Calculated properties

When the etch step PF3(g) → F (on 1 In and 1 Zn) + PF2 (on 1 O) (PF3 breaking its P-F bond) on unpassivated surface of amorphous InGaZnO4 (supercell cross-section 1.16 nm²) is calculated with r²SCAN+rVV10 (remark: one patch of a glass that a learned potential made), the vibrational zero-point correction to ΔE‡ with respect to the pre-reaction adsorption complex is 0.00 eV, the ZPE(TS) − ZPE(separated reactants) is 0.02 eV, the ZPE correction to the reactant adsorption energy is 0.02 eV and the ZPE correction to the reaction energy (separated reactants → product) is 0.03 eV.

We ran r²SCAN+rVV10 on the reaction RuO4 → RuO4* (with its Ru=O added across a bond of the surface's Si, which opens) on dried amorphous SiO2, with strained, exposed Si and 1.4 free OH per nm² (1.45 nm² cell) (remark: one patch of a glass that a learned potential made; the slab has a lower form) and found that its Ru–O bond length of the newly formed bond in the product is 2.00 angstrom and its O–Si bond length of the newly formed bond in the product is 1.64 angstrom.